With rMS-RPBEl, we obtain for 1T-hafnium(IV) telluride (1 GPa) an electronic density of states near the Fermi level (within about 0.2 eV) of 0.269 states/eV per atom and an average Fermi velocity of 4.485 10⁵ m/s. With mBEEF, we obtain for orthorhombic ordered Zr0.75Hf0.25N (No. 25) an electronic density of states near the Fermi level (within about 0.2 eV) of 0.260 states/eV per atom. With r²SCAN+rVV10, we obtain for cubic TiIr7 (No. 225) an electronic density of states near the Fermi level (within about 0.2 eV) of 0.583 states/eV per atom. With r2SCAN meta-GGA, we obtain for half-Heusler CoNbSb (remark: doubtful: the cells may be in different spin or electronic states, so their differences needn't come from the stated change) an electronic density of states near the Fermi level (within about 0.2 eV) of 1.430 states/eV per atom, an average Fermi velocity of 2.243 10⁵ m/s, a direction-averaged ωp of 3.887 eV and a ρ × λ (directional average) of 9.726 10⁻¹⁶ Ω m². Calculations on tetragonal ScAgO (No. 129) with HSE06 hybrid DFT yield an electronic density of states near the Fermi level (within about 0.2 eV) of 0.175 states/eV per atom. Calculations on rhombohedral MgSn4Se5 (No. 166) with r2SCAN meta-GGA yield an electronic density of states near the Fermi level (within about 0.2 eV) of 0.023 states/eV per atom. With MS2, we obtain for trigonal Ru3Rh2Pt (No. 156) an electronic density of states near the Fermi level (within about 0.2 eV) of 1.071 states/eV per atom. Calculations on orthorhombic RhGe2 (No. 58) with DFT (PBEsol) yield an electronic density of states near the Fermi level (within about 0.2 eV) of 0.363 states/eV per atom, a G_Hill of 59.39 GPa, a Hill Young's modulus EH of 155.9 GPa, a direction-averaged ωp of 5.122 eV, a ρ × λ (directional average) of 13.07 10⁻¹⁶ Ω m² and a VRH Poisson's ratio of 0.313.